DFT results

Calculations on one triplet O2 molecule in Nb₂O₅ (amorphous) (lowest-energy interstitial site of one cell, centre 1.17 Å from the nearest pristine host atom, shortest nonbonded contact O···O 2.67 Å) with PBE0-D3(BJ) on r2SCAN+rVV10 geometries (remark: not checked against measurements; a learned potential made the glass; bonds of the glass change; the search can miss sites where the gas takes an electron or reacts; counted from a lower form of the glass) yield a solution energy E_sol (gas-phase reference, negative = bound) of 0.11 eV. Calculations on a regular C-C bond near the interface of SiO2 on the polar faces of 4H-SiC (model 4) (1.1 Å into the 4H-SiC from interface 1, the Si face, (0001), of 4H-SiC against SiO2, total charge 0, reaction: C-C + H2S → C-SH + H-C) with r2SCAN+rVV10 (remark: one path at one site in one model; an end point may not be fully relaxed; the path dips below its end; not checked against measurements) yield a FS energy referenced to the separated reactants, neutral site and gas-phase H₂S of 2.46 eV. With LC-ωPBE-D3(BJ)/SMD//B3LYP-D4, we obtain for the aqueous SiH₂(GeH₃)-GeH₃ + HF + H₃O⁺ reaction (Si–Ge cleavage, SiGe cluster model) (3 extra explicit H2O, [preassociated etchant] = 1 M, associative mechanism) (remark: this method missed its lab check; no saddle was found, so a constrained structure stands in for it) a relative Gibbs energy of TS1 (Si-F bond forming and H transfer, 25 °C, separated reactants taken as zero) of 119.5 kJ mol⁻¹. Calculations on the aqueous-phase redox equilibrium [Sn(C₆H₅O₇)(OH)₂(H₂O)]⁻ + 2 e⁻ + 2 H⁺ ⇌ [Sn(C₆H₅O₇)(H₂O)]⁻ + 2 H₂O (ligand, in any protonation state: citrate) with PBE0-D3(BJ)/SMD//B3LYP-D4 with no outer waters (remark: the same calculation in ωB97M-V/SMD missed its lab check; the method's mean absolute error on like measurements is 0.38 V) yield a standard redox potential (vs. SHE) of 0.32 V. Calculations on N on O's site with added H near the interface of amorphous SiO2 on amorphous InGaZnO4 (model 2) (6.4 Å into the amorphous InGaZnO4 from interface 1) with r2SCAN (remark: one site in one model; one charge is only metastable; the glass itself may hold the carrier; the defect moves or rebonds away from this site; includes a wider rearrangement of the stack; an unsure charge correction; its depth differs with its charge; the same calculation in HSE06 missed its lab check) yield a (+5/+4) charge transition level above the a-InGaZnO₄ VBM of 1.58 eV. With rev-vdW-DF2, we obtain for the reaction AlH(CH3)2* → AlH(CH3)* + CH3* on Al/Ni-terminated NiAl(110) precovered with 2.4 dmap per nm² (1.64 nm² cell, dmap: 1-dimethylamino-2-propoxide) (remark: the layer has a lower arrangement that the search missed) a breaking Al-C bond distance at the TS of 2.91 Å, a magnitude of the TS imaginary frequency with the slab atoms held fixed of 67 cm⁻¹, a Bader charge on the adsorbate in the transition state (net) of -0.11 e and a zero-point vibrational energy correction to the forward reaction barrier of -0.05 eV. With r2SCAN-D4/SMD//B3LYP-D4 with no outer waters, we obtain for the aqueous conversion of [Si(C9H6NO)(OH)4]⁻ (trigonal bipyramidal, singlet, ligand bound by 1 phenolic O) to [SiO(C9H6NO)(OH)2]⁻ (tetrahedral, singlet, ligand bound by 1 phenolic O) (balanced by liquid water; ligand, in any protonation state: 8-hydroxyquinolinate) (remark: not checked against measurements) a ΔG⦵ at 25 °C of -0.2 kJ mol⁻¹. Calculations on the band of the umbrella of GeH3 bonded to Si (one mode per cell) at the reacting site after the step Ge2H6(g) → GeH3* + GeH3* (at the two atoms of one dimer (bare Si and bare Sn)) on Si(001)-2×1 with all other surface sites capped by H (cell area 2.4 nm²) with r2SCAN+rVV10 (remark: not checked against measurements; the product may have lower forms) yield an integrated IR absorption intensity per cell, polarised along the surface normal of 120 km/mol. With B3LYP-D4/C-PCM, we obtain for the breaking of the Sn-O bond in a cluster model of SnO₂, Sn(OH)₃-OSn(OH)₃, on reaction with HF₂⁻ in the aqueous phase (6 additional explicit water molecules, 1 M etchant, pathway in which the metal first binds the incoming group) (remark: this method missed its lab check; the metal has fewer neighbors than in many solids, so may react far more easily than its film; the metal may hold too few waters; ωB97M-V's barriers on metals are below measured ones; forms with a further bridge, which can be much lower, were left out) a G(top) − G(bottom) at 25 °C for the two points that set the ωB97M-V barrier of 55.0 kJ mol⁻¹. With HSE06 + one-dimensional multiphonon theory, we obtain for substitutional Al on the Y site in bixbyite Y₂O₃ (at the Y site with 6 O neighbors (average distance 2.28 Å), spin moment 2 μB in the +2 charge state and 1 μB in the +1 charge state) (remark: the carrier changes its orbital on the way; the host also self-traps holes; from an extrapolated curve; such values missed their lab check badly, and real capture can be far faster) a direct multiphonon hole capture cross-section at 300 K, charge state +1 of 7.3e-20 cm², a direct multiphonon hole capture cross-section at 150 K, charge state +1 of 3.6e-21 cm², a direct multiphonon hole capture cross-section at 450 K, charge state +1 of 3.1e-19 cm², a hole trapping coefficient at 300 K via direct multiphonon emission, trap charge state +1 prior to capture of 5e-13 cm³/s and an E_a(σ_p) near 300 K, q = +1 before capture of 0.10 eV. Calculations on the reaction Al(SCH3)2* + F* + CH3SH(g) → Al(SCH3)3* + HF(g) at a top Al atom (originally bonded to 6 F) on α-AlF3(01-12) at its sixfold site (1.92 nm² cell) with HSE06-D3(BJ)//r2SCAN+rVV10 (remark: not checked against measurements; a state may be metastable) yield a reaction energy of the ligand's uptake of 1.68 eV. With r2SCAN on HSE06 geometries, we obtain for Mo on In's site in bixbyite In2O3 (space group Ia-3) (charge +1, spin 1, on the In site with 6 O at a mean 2.19 Å, about C2 symmetry, nucleus: In with 6 O at 2.12 to 2.30 Å, 3.39 Å from the atom with the most spin, mean of 2 alike) (remark: the isotropic part lacks core polarization) a ¹¹⁵In isotropic hyperfine constant of 95.6 MHz and a ¹¹⁵In dipolar hyperfine coupling T (A∥ = A_iso + 2T) of 1.23 MHz. Calculations on a Zn atom (bonded to 3 O and 1 H; to 4 O without the defect; 1.67 Å from the defect) at an O vacancy with one H 3.4 Å away (charge -1; as H on metal; the missing O was bonded to 1 Ga and 2 Zn; the metals nearest to the vacant site are Zn at 1.6 Å, Zn at 1.7 Å, Zn at 2.1 Å, Zn at 2.2 Å and Zn at 3.3 Å) in amorphous oxide with a metal composition of In:Ga:Zn = 1:1:4 with HSE06 on r2SCAN geometries (remark: such values missed their lab check; a learned potential made the glass; it may ionize in a larger cell; metals trap two of the electrons, and in HSE06 such forms are almost never as stable as charge +1; includes a lasting rearrangement of the glass) yield a QCC C_Q for Zn-67 of 42.1 MHz. Calculations on the band of the bend of SH bonded to Ge (2 modes per cell) at the reacting site before the step S-H* + MoO2Cl2 → S-MoO2Cl* + HCl on Ge(100)-(2×1), with one SH and one H on each dimer, and every SH on the same side of the row (1.3 nm² cell) with rev-vdW-DF2 yield a mean harmonic wavenumber weighted by IR intensity of 704 cm⁻¹. Calculations on substitutional B on the Ga site neighboring substitutional Fe on the Ga site in GaN (defect charge 0, electron spin 5/2, point symmetry ~C1) with PBEsol on HSE06 geometries yield a total boron spin population of 0.01 electrons, a total iron spin population of 3.83 electrons, a total gallium spin population of 0.16 electrons and a total nitrogen spin population of 0.99 electrons. Calculations on an O atom (bonded to 3 Ga; 2.75 Å from the defect) at an O vacancy holding two H (charge +2; as one H on metal and a hydroxyl; the missing O was bonded to 3 Ga; nearest metals Ga at 1.8 Å, Ga at 1.9 Å, Ga at 2.3 Å, Ga at 3.0 Å and Ga at 3.7 Å) in a-Ga₂O₃ with HSE06 on r2SCAN geometries (remark: such values missed their lab check; a learned potential made the glass) yield a ¹⁷O quadrupole coupling constant (C_Q) of 5.03 MHz. Calculations on SiH₄(ads) → SiH₃(ads) + H(ads) on Si-terminated tetragonal MoSi₂(112), CO-precovered at 9.7 nm⁻² (surface cell area 1.24 nm²) with harmonic transition-state theory on r2SCAN+rVV10//rev-vdW-DF2 (remark: the same calculation in rev-vdW-DF2 missed its lab check on clean surfaces' barriers; the layer has a lower arrangement that the search missed; the surface itself rearranges; may include a further rebuilding of the surface) yield a log10(reaction probability per collision from the gas) at 300 °C, site blocking by the layer ignored of -28.5. Calculations on zinc-blende SiC (3C, F-43m) with 3.12% Ti substitution on the Si sublattice (1.5×10²¹ dopants/cm³) (neutral dopant in a -43m configuration, repeated periodically, cell clamped at the dopant-free r2SCAN lattice) with r2SCAN (remark: not checked against measurements) yield an average Ti nearest-neighbor distance of 1.999 Å, a displacement of the Ti atom from its ideal lattice site of 0.00 Å and an average distance from the original host atom to its nearest neighbors before substitution of 1.887 Å. Calculations on the product complex of the gas-phase ligand exchange TaH3(CH3O)2 + SiH4 → TaH4(CH3O) + SiH3OCH3 (singlet) with PW6B95-D3(BJ)//ωB97X-D3(BJ) (remark: not checked against measurements) yield a relative enthalpy at 298 K (vs. separated reactants) of 39.7 kJ mol⁻¹. Calculations on substitutional Hf on the Si site neighboring substitutional Hf on the Si site in α-quartz SiO₂ (charge +1, spin 1/2, about C1 symmetry, nucleus: O with 2 Hf at 2.08 to 2.14 Å, with the most spin) with r2SCAN on HSE06 geometries yield an oxygen-17 quadrupole coupling constant (QCC) of -13.8 MHz and a N↑ − N↓ in the atom's Voronoi cell of 0.817 electrons. With LAK on r2SCAN geometries, we obtain for GaSb (F-43m) with 6.25% of the Ga atoms replaced by Ge (1.1×10²¹ cm⁻³) (neutral dopant repeated periodically, cell clamped at the dopant-free r2SCAN+rVV10 lattice, SO coupling ignored) (remark: not checked against measurements) an E_F relative to the CB edge (undoped host, rigid bands, equal number of added electrons) of 0.571 eV and a Fermi-level DOS of the undoped crystal in the rigid-band approximation (RBA) at the same electron density n of 6.7e+21 per eV per cm³. Calculations on a C atom (in C2H5Zn; bonded to 3 H and C) of the adsorbed product of the step ZnEt2 → ZnEt* + Et* on clean InP(110) surface (θ = 0.68 nm⁻²) with r2SCAN on r2SCAN+rVV10 geometries (remark: the product may have lower forms) yield a ground-state q_Bader(C) of 0.11 e, a net Bader charge of the core-ionized carbon atom, core-hole charge included of -1.09 e and a Bader electrons gained by the adsorbate upon core-hole creation (overestimates the charge transfer) of 0.22. With HSE06 ΔSCF on r2SCAN geometries, we obtain for substitutional Se on the S site neighboring substitutional Se on the S site in 2H-MoS₂ (2H polytype, at the measured lattice, charge 0, atom: S with 3 Mo at 2.40 Å, 5.5 Å from the defect) (remark: such values missed their lab check, which had only other elements) a S 2p core-level shift relative to the perfect crystal of -0.04 eV. With HISS, we obtain for substitutional Zn on the Al site neighboring the H interstitial in α-Al₂O₃ (space group R3̄c, no. 167) (net magnetization 1 μB (q = +1), 0 μB (q = 0)) (remark: such values missed their lab check) a vertical emission energy for radiative electron capture at charge state +1 of 6.68 eV and a vertical excitation energy from the VBM to the defect level, initial charge state +1 of 2.76 eV.